- VOF3 in Pna21, #33: r²SCAN+rVV10 valence band DOS mass 28 mₑ, hole effective density of states (Nv) at room temperature 3.8e+21 per cm³, energy separation ΔE to the next valence band 0.00 eV
- FrLi2Cl3 in Pbcn, #60: r²SCAN+rVV10 V/N 25.8 Å³ per atom
- Nb3MnFe8 in R3m: r2SCAN meta-GGA ⟨q_Bader⟩(Nb) 0.90 e, ⟨q_Bader⟩(Mn) 0.37 e, ⟨q_Bader⟩(Fe) -0.39 e
- monoclinic La2NiMnO6: r²SCAN+U B/G ratio 2.05, longitudinal sound velocity vL 6.31 km/s, transverse speed of sound 3.43 km/s, average speed of sound 3.83 km/s, characteristic Debye temperature Θ 503 K, amorphous limit of the lattice thermal conductivity 1.4 W m-1 K-1
- LaRhH2 in P4/mmm, #123: r2SCAN meta-GGA nearest-neighbour Rh–H distance 1.85 Å, nearest-neighbour La–H distance 2.66 Å
- BiUS4 in P2/m, #10: r²SCAN+rVV10 shifted to the HSE06 gap a-axis refractive index at 589 nm 2.57, nb(589 nm) 3.09, nc(589 nm) 3.22
- Ag6ZnGa2 in C2/m: r2SCAN meta-GGA reflectance at 450 nm 68 %, reflectance at 550 nm 74 %, reflectance at 633 nm 79 %, reflectance at 650 nm 79 %
- RaSi6N8 in Imm2, #44: HSE06 hybrid DFT calculated band gap Eg 4.57 eV
- Fr2CaH4 in I4/mmm, #139: r²SCAN shifted to the HSE06 gap refractive index extrapolated to infinite wavelength 1.79, ε∞ 3.20, n at 589 nm 1.84, double refraction at long wavelengths 0.004, 589 nm birefringence 0.007, Abbe no. 18
- MgZnW2N4 in P-3m1, #164: HSE06 hybrid DFT calculated minimum vertical gap between the valence and conduction bands 2.59 eV, bandgap calculated with spin–orbit coupling (SOC) 1.37 eV, calculated lowest direct bandgap including spin-orbit interaction 2.55 eV
- Sc3CoAl3Ge2 in P-62m, #189: r2SCAN meta-GGA Vzz at the Sc nucleus 0.98 ×10²¹ V/m², scandium electric field gradient (EFG) asymmetry parameter 0.84, magnitude of e²qQ/h at the Sc site 5.24 MHz, frequency of the uppermost Sc NQR line 1.04 MHz, Vzz at the Co nucleus 2.04 ×10²¹ V/m², cobalt electric field gradient (EFG) asymmetry parameter 0.00
- PaON in F-43m, #216: r2SCAN meta-GGA electron effective mass for density of states calculations 6.6 mₑ, effective density of states in the conduction band at room temperature 4.3e+20 per cm³, spacing of the two lowest CBs 0.59 eV, effective hole mass 1.4 mₑ, valence band DOS mass 7.5 mₑ, hole effective density of states (Nv) at room temperature 5.2e+20 per cm³